DFT results

Q: What does PBEsol give for LiNa2SbSe4 in I-4 (remark: doubtful: it relaxed to a cell whose proportions differ from the given one's by over 8%)?
A: The elastic constant C44 is 9.26 GPa.

Q: What does PBEsol give for the lithium magnesium mercury nitride Li2MgHgN2 in R3m?
A: The elastic constant C44 is 71.33 GPa, the ν (Hill average) is 0.283, the polycrystalline longitudinal sound velocity is 4.983 km/s, the polycrystalline shear wave velocity is 2.740 km/s and the ΘD (elastic) is 401.1 K.

Q: What does MACE-MPA-0+D3(BJ) (machine-learned potential) give for Se4O9 in R-3?
A: The elastic constant C44 is 13.74 GPa, the highest Γ-point phonon frequency of the simulation cell is 750.8 cm⁻¹ and the ν (Hill average) is 0.245.

Q: What does PBEsol give for the iridium platinum silicide IrPtSi in F-43m?
A: The elastic constant C44 is 68.03 GPa, the ν (Hill average) is 0.332, the polycrystalline longitudinal sound velocity is 5.031 km/s, the polycrystalline shear wave velocity is 2.521 km/s and the ΘD (elastic) is 342.6 K.

Q: What does MACE-MPA-0 (machine-learned potential) give for the Ag-Cu-Ga compound AgCuGa4 in P4/mmm?
A: The elastic constant C44 is 21.15 GPa, the ν (Hill average) is 0.382, the polycrystalline longitudinal sound velocity is 3.476 km/s, the polycrystalline shear wave velocity is 1.518 km/s and the ΘD (elastic) is 193.4 K.

Q: What does PET-OMat-S (machine-learned potential) give for the zirconium titanium vanadium germanide ZrTi2VGe2 in P4mm?
A: The elastic constant C44 is 62.79 GPa and the ν (Hill average) is 0.328.

Task: estimate the PET-MAD-S 1.6 (machine-learned potential) result for the Mg-Pd-Ga compound Mg6Pd2Ga in P-3m1.
Answer: elastic constant C44 14.90 GPa, ν (Hill average) 0.342, polycrystalline longitudinal sound velocity 4.430 km/s, polycrystalline shear wave velocity 2.172 km/s and ΘD (elastic) 277.2 K

Task: estimate the PBEsol result for the potassium nickel bromide K2NiBr5 in I4mm.
Answer: elastic constant C44 4.03 GPa, largest atomic spin magnetic moment 0.651 μ_B, ν (Hill average) 0.353, polycrystalline longitudinal sound velocity 2.441 km/s, polycrystalline shear wave velocity 1.162 km/s and ΘD (elastic) 124.4 K

Task: estimate the PBEsol result for ilmenite-type magnesium metagermanate.
Answer: elastic constant C44 85.63 GPa, ν (Hill average) 0.264, polycrystalline longitudinal sound velocity 7.947 km/s, polycrystalline shear wave velocity 4.502 km/s and ΘD (elastic) 697.0 K
As measured, it has a longitudinal speed of sound of 7.97 km/s (ilmenite structure, polycrystal) and a transverse speed of sound of 4.21 km/s (ilmenite structure, polycrystal).

Task: estimate the PET-OMat-S (machine-learned potential) result for the titanium rhodium germanide TiRh2Ge2 in I4/mmm.
Answer: elastic constant C44 8.70 GPa, ν (Hill average) 0.414, polycrystalline longitudinal sound velocity 4.750 km/s, polycrystalline shear wave velocity 1.816 km/s and ΘD (elastic) 242.0 K

Task: estimate the PET-MAD-S 1.6 (machine-learned potential) result for CsIrS2 in P-3m1.
Answer: elastic constant C44 28.94 GPa, ν (Hill average) 0.280, polycrystalline longitudinal sound velocity 4.099 km/s, polycrystalline shear wave velocity 2.264 km/s and ΘD (elastic) 265.2 K

Task: estimate the PBEsol result for MgScCu2 in Fm-3m.
Answer: elastic constant C44 56.63 GPa, orientationally averaged unscreened plasma frequency 5.593 eV, bulk resistivity × MFP, directional mean 9.110 10⁻¹⁶ Ω m², ν (Hill average) 0.300, polycrystalline longitudinal sound velocity 5.256 km/s and polycrystalline shear wave velocity 2.809 km/s

Q: What does PET-OMat-S (machine-learned potential) give for the Ru-Al compound RuAl5 in P-3m1?
A: The elastic constant C44 is 31.93 GPa, the ν (Hill average) is 0.332, the polycrystalline longitudinal sound velocity is 5.979 km/s, the polycrystalline shear wave velocity is 3.002 km/s and the ΘD (elastic) is 399.7 K.

Task: estimate the PET-OMat-S (machine-learned potential) result for ZnSnSbBi in R3m.
Answer: elastic constant C44 13.41 GPa, ν (Hill average) 0.321, polycrystalline longitudinal sound velocity 2.981 km/s, polycrystalline shear wave velocity 1.531 km/s and ΘD (elastic) 156.7 K

Task: estimate the PET-OMAD-S+D3(BJ) (machine-learned potential) result for the hafnium zirconium platinum sulfide HfZrPtS6 in P3m1.
Answer: elastic constant C44 27.80 GPa and ν (Hill average) 0.228

Q: What does PET-OMat-S (machine-learned potential) give for the magnesium beryllium zinc selenide MgBe2ZnSe4 in P-42m?
A: The elastic constant C44 is 37.16 GPa, the ν (Hill average) is 0.280, the polycrystalline longitudinal sound velocity is 4.917 km/s, the polycrystalline shear wave velocity is 2.716 km/s and the ΘD (elastic) is 326.1 K.

Q: What does PET-OMAD-S (machine-learned potential) give for the Ru-Cu-Al compound Ru2CuAl in P4/mmm?
A: The elastic constant C44 is 149.6 GPa, the ν (Hill average) is 0.322, the polycrystalline longitudinal sound velocity is 5.908 km/s, the polycrystalline shear wave velocity is 3.026 km/s and the ΘD (elastic) is 431.9 K.

Task: estimate the PET-OMat-S (machine-learned potential) result for Ba2VO4 in I4/mmm.
Answer: elastic constant C44 33.76 GPa, ν (Hill average) 0.280, polycrystalline longitudinal sound velocity 5.072 km/s, polycrystalline shear wave velocity 2.804 km/s and ΘD (elastic) 370.6 K

Q: What does PET-OMAD-S (machine-learned potential) give for Al2Te4Se in I4/m?
A: The elastic constant C44 is 22.41 GPa, the highest Γ-point phonon frequency of the simulation cell is 327.2 cm⁻¹, the energy of mixing ΔE_mix (reference states: Al2Se5 and Al2Te5, both in space group I4/m) is 78.33 meV/atom, the ν (Hill average) is 0.157, the polycrystalline longitudinal sound velocity is 3.180 km/s and the polycrystalline shear wave velocity is 2.029 km/s.

Q: What does PET-OMAD-S (machine-learned potential) give for Hf2GaSi3 in R-3m?
A: The elastic constant C44 is 10.59 GPa, the ν (Hill average) is 0.439, the polycrystalline longitudinal sound velocity is 4.024 km/s, the polycrystalline shear wave velocity is 1.324 km/s and the ΘD (elastic) is 180.2 K.

Task: estimate the PET-OMAD-S+D3(BJ) (machine-learned potential) result for the potassium lithium beryllium arsenide KLiBe2As2 in P-3m1 (remark: doubtful: it relaxed to a cell whose proportions differ from the given one's by over 8%).
Answer: elastic constant C44 33.48 GPa, ν (Hill average) 0.202, polycrystalline longitudinal sound velocity 5.448 km/s, polycrystalline shear wave velocity 3.329 km/s and ΘD (elastic) 430.9 K

Q: What does SevenNet-l3i5 (machine-learned potential) give for NiRhYB2C in I-4m2?
A: The elastic constant C44 is 32.97 GPa, the ν (Hill average) is 0.388, the polycrystalline longitudinal sound velocity is 6.069 km/s, the polycrystalline shear wave velocity is 2.596 km/s and the ΘD (elastic) is 384.7 K.

Task: estimate the PET-OMAD-S (machine-learned potential) result for Sr2SH2 in P-3m1.
Answer: elastic constant C44 28.56 GPa, ν (Hill average) 0.231, polycrystalline longitudinal sound velocity 4.726 km/s, polycrystalline shear wave velocity 2.794 km/s and ΘD (elastic) 337.4 K

Task: estimate the PET-OMAD-S (machine-learned potential) result for YRu6P4 in P-6m2.
Answer: elastic constant C44 93.11 GPa, ν (Hill average) 0.312, polycrystalline longitudinal sound velocity 6.409 km/s, polycrystalline shear wave velocity 3.351 km/s and ΘD (elastic) 466.5 K

Task: estimate the PET-MAD-S 1.6+D3(BJ) (machine-learned potential) result for CaSrPBr in R3m.
Answer: elastic constant C44 22.05 GPa, ν (Hill average) 0.250, polycrystalline longitudinal sound velocity 4.319 km/s, polycrystalline shear wave velocity 2.493 km/s and ΘD (elastic) 268.5 K

Q: What does SevenNet-0 (machine-learned potential) give for the strontium silver phosphide SrAg2P2 in I4/mmm (remark: doubtful: the cell is unstable against strain in DFT)?
A: The elastic constant C44 is 13.31 GPa, the ν (Hill average) is 0.374, the polycrystalline longitudinal sound velocity is 3.846 km/s, the polycrystalline shear wave velocity is 1.726 km/s and the ΘD (elastic) is 212.4 K.

Task: estimate the PET-MAD-S 1.6 (machine-learned potential) result for the Mo-Ru-Cu compound Mo3Ru2Cu in P4/mmm.
Answer: elastic constant C44 123.9 GPa, ν (Hill average) 0.334, polycrystalline longitudinal sound velocity 5.575 km/s, polycrystalline shear wave velocity 2.785 km/s and ΘD (elastic) 383.0 K

Task: estimate the PET-MAD-S 1.6 (machine-learned potential) result for the Ti-Ru-Ir compound Ti3Ru4Ir in R-3m.
Answer: elastic constant C44 80.57 GPa, ν (Hill average) 0.367, polycrystalline longitudinal sound velocity 5.070 km/s, polycrystalline shear wave velocity 2.322 km/s and ΘD (elastic) 320.7 K

Q: What does PET-OMAD-S (machine-learned potential) give for WRh in P4/mmm?
A: The elastic constant C44 is 170.4 GPa, the ν (Hill average) is 0.280, the polycrystalline longitudinal sound velocity is 5.291 km/s, the polycrystalline shear wave velocity is 2.923 km/s and the ΘD (elastic) is 398.2 K.

Task: estimate the PET-OMat-S (machine-learned potential) result for ZnCd3S3Se in R3m.
Answer: elastic constant C44 17.54 GPa, ν (Hill average) 0.333, polycrystalline longitudinal sound velocity 4.128 km/s, polycrystalline shear wave velocity 2.064 km/s and ΘD (elastic) 234.4 K

Q: What does PET-OMAD-S (machine-learned potential) give for the barium gold phosphide Ba2AuP in R3m?
A: The elastic constant C44 is 16.55 GPa, the ν (Hill average) is 0.311, the polycrystalline longitudinal sound velocity is 2.719 km/s, the polycrystalline shear wave velocity is 1.424 km/s and the ΘD (elastic) is 144.8 K.

Q: What does PET-OMat-S (machine-learned potential) give for the beryllium zinc sulfide Be3Zn5S8 in P3m1?
A: The elastic constant C44 is 34.19 GPa, the ν (Hill average) is 0.279, the polycrystalline longitudinal sound velocity is 6.020 km/s, the polycrystalline shear wave velocity is 3.332 km/s and the ΘD (elastic) is 421.2 K.